Simulation summary

pre-reaction complex of the gas-phase protolysis AlH(CH3)2 + CH3CH2OH → Al(CH3CH2O)(CH3)2 + H2, multiplicity: singlet by PBE0-D3(BJ)//ωB97X-D3(BJ) (remark: not checked against measurements) -> 298 K enthalpy referenced to the isolated reactants -84.5 kJ/mol
the reactant complex of the gas-phase protolysis AlF3 + PH3 → Al(PH2)F2 + HF, singlet by PBE0-D3(BJ)//ωB97X-D3(BJ) (remark: not checked against measurements) -> 298 K enthalpy referenced to the isolated reactants -88.8 kJ/mol
product complex of the gas-phase protolysis Sc(Me-amd)3 + HCl → Sc(Me-amd)2Cl + HMe-amd, singlet; HMe-amd: N,N'-dimethylacetamidine, Me-amd: N,N'-dimethylacetamidinate by r²SCAN-D4//ωB97X-D3(BJ) (remark: not checked against measurements) -> 298 K enthalpy referenced to the isolated reactants -151.4 kJ/mol
reactant complex of the gas-phase protolysis Pt(CH3)(cod)(OH) + H2O → Pt(cod)(OH)2 + CH4, singlet; cod: 1,5-cyclooctadiene by ωB97M-V//ωB97X-D3(BJ) (remark: not checked against measurements) -> 298 K enthalpy referenced to the isolated reactants -39.9 kJ/mol